DFT results

Q: What does HSE06//r²SCAN+rVV10 give for initially bare amorphous InGaZnO4, after adsorbing 12.0 HBr per nm² (1.16 nm² cell) (remark: a rebuilt layer, which a real surface needn't reach; one patch of a glass that a learned potential made)?
A: The shift of the vacuum level from the unmodified surface (against the potential deep in the slab) is 1.34 eV.

Task: estimate the rev-vdW-DF2//r²SCAN+rVV10 result for restructured pre-fluorinated w-ZnO(10-10) carrying F, after O-to-F exchange of 1.5 O nm⁻² at 2 F per O removed (surface area of 1.34 nm² per cell) (remark: a rebuilt layer, which a real surface needn't reach).
Answer: shift of the vacuum level from the unmodified surface (against the potential deep in the slab) 0.25 eV

Task: estimate the RPBE//r²SCAN+rVV10 result for monolayer H-terminated Si(110) (one H per top Si atom) after adsorbing 4.8 HF molecules per nm² (surface area of 1.25 nm² per cell) (remark: a rebuilt layer, which a real surface needn't reach; r2SCAN+rVV10 missed its lab check on level shifts).
Answer: shift of the vacuum level from the unmodified surface (against the potential deep in the slab) 0.60 eV

Q: What does RPBE//r²SCAN+rVV10 give for initially bare Si0.5Ge0.5(100), with buckled dimers (p(2×2)), after adsorbing 0.8 HF per nm² (surface area of 1.23 nm² per cell) (remark: one random arrangement of the alloy; r2SCAN+rVV10 missed its lab check on level shifts)?
A: The shift of the vacuum level from the unmodified surface (against the potential deep in the slab) is 0.12 eV.